First-principles data

DFT (PBEsol) predicts that PtSb$_{2}$Zr$_{6}$ (No. 189) (+3.6% (11-20) biaxial strain) has a lowest optical-branch frequency at the BZ center (negative for an imaginary mode) of 88.39 1/cm.

rVV10 gives ordered ZrS$_{0.5}$Se$_{0.5}$Te (No. 156) (at 1.5 GPa) a lowest optical-branch frequency at the BZ center (negative for an imaginary mode) of 29.50 1/cm.

DFT (r2SCAN) predicts that Br$_{6}$KPb$_{2}$Tl (No. 146) has a lowest optical-branch frequency at the BZ center (negative for an imaginary mode) of 32.15 1/cm.

DFT (r2SCAN) gives chalcopyrite magnesium silicon arsenide (No. 122) (shear strain of +1.8% between the [001] and [100] directions) a lowest optical-branch frequency at the BZ center (negative for an imaginary mode) of 85.84 1/cm, a mean electronic dielectric constant ε$_{∞}$ of 8.704 and a directionally averaged long-wavelength refractive index of 2.950.